1. gallium mononitride (GaN), Mn–In complex (Mn_Ga–In_Ga), charge 0, spin 2, about Cs symmetry, nucleus: Ga with 4 N at 1.94 Å, 3.26 Å from the atom with the most spin, mean of 2 alike: DD-PBE0 on HSE06 geometries quadrupole coupling eQVzz/h of ⁶⁹Ga 5.27 MHz, net spin on the atom (in its Voronoi cell) 0.008 electrons
2. monoclinic gallia, Li–Fe complex (Li_Ga–Fe_Ga), charge -1, spin 2, on the Ga site with 4 O at a mean 1.84 Å and the Ga site with 6 O at a mean 2.00 Å, about C1 symmetry, nucleus: Ga with 6 O at 1.93 to 2.07 Å, 3.03 Å from the atom with the most spin: DD-PBE0 on HSE06 geometries quadrupole coupling eQVzz/h of ⁶⁹Ga 19.4 MHz, net spin on the atom (in its Voronoi cell) 0.007 electrons